Calculated properties

r²SCAN+rVV10 predicts that an aluminum substitutional on lead in tetragonal Pb₂HfTiO₆ (space group P4mm) (sublattice concentration 1/8) (remark: doubtful: the moment doesn't fit the electron count, so bands are partly filled on this k-mesh) has a net spin magnetic moment per cell of 0.704 μ_B and a largest on-site spin moment of 0.134 μ_B.
DFT-r2SCAN predicts that a strontium substitutional on yttrium (site 3 of 3) in rhombohedral Y₃Sc₄N₇ (space group R3m) (sublattice concentration 1/9) has a unit-cell edge length a of 3.314 Å, a lattice parameter c of 56.94 Å, a mean distance between the dopant and its 6 nearest neighbours of 2.527 Å and a relative variation of the volume per atom of 1.022 %.